Simulation summary

With PBEsol on HSE06 geometries, we obtain for F on O's site next to Sc on Hf's site in HfO2 (Pca21) (charge +1, spin 1/2, on the O site with 3 Hf at a mean 2.10 Å, about C1 symmetry, nucleus: Sc with 6 O at 2.08 to 2.27 Å and 1 F at 2.15 Å, part of the defect, 2.27 Å from the atom with the most spin) (remark: transition-metal guests' couplings missed their lab check; a lower, rearranged state exists; the electron may be partly the host's own) an isotropic ⁴⁵Sc hyperfine coupling constant A_iso of -5.81 MHz and an anisotropic hyperfine constant b of ⁴⁵Sc (A∥ = a + 2b) of 0.89 MHz.
Calculations on a defect pair of Sc incorporated on the Si sublattice and vanadium incorporated on the Si sublattice in 4H-SiC (P6₃mc) (4H polytype, charge +1, spin 1/2, on the quasi-cubic site of Si and the quasi-cubic site of Si, about C1 symmetry, nucleus: Sc with 5 C at 2.08 to 2.94 Å, part of the defect, 2.17 Å from the atom with the most spin) with PBEsol on HSE06 geometries (remark: transition-metal guests' couplings missed their lab check) yield an isotropic ⁴⁵Sc hyperfine coupling constant A_iso of 6.41 MHz and an anisotropic hyperfine constant b of ⁴⁵Sc (A∥ = a + 2b) of 19.4 MHz.